Calculated properties

formula; symmetry; theory; remark; formation energy per atom [eV atom⁻¹]
Sr2Cd3O5; Immm; LDA; doubtful: it includes the strain energy of another functional's geometry; -1.91
In3Ga4P4As3; R3m, no. 160; PBEsol; -; -0.26
In4BAs2PSb2; Cm, no. 8; PET-MAD-S 1.6+D3(BJ) (machine-learned potential); -; -0.13
Ru3PtCu2Al6; I4mm, no. 107; TM; -; -0.62